CuAl2 [I4/mcm], randomly placed Re atoms on Cu sites, 2.9 per 100 lattice sites, or 9% of the Cu sites by PBEsol -> rms displacement u_rms of atoms from their lattice sites 0.05 angstrom, largest principal strain against the perfect crystal at equal volume, in any cell, uncertain by up to 2 points 0.5 %